CdTe (#205) was studied in HSE06+D3, where its calculated VBM–CBM gap equals 0.92 eV. Measurements on CdTe (phase not stated) find a band gap of 1.44 eV (300 K, direct; zincblende and wurtzite not distinguished).
MgMn3CoNi3 (#47) was studied in r2SCAN, where its density ρ equals 7.10 g/cm3, its ΔE vs. competing phases equals 19 meV/atom, its cohesive energy equals 3.99 eV per atom and its density of states at the Fermi energy equals 0.18 per eV per atom.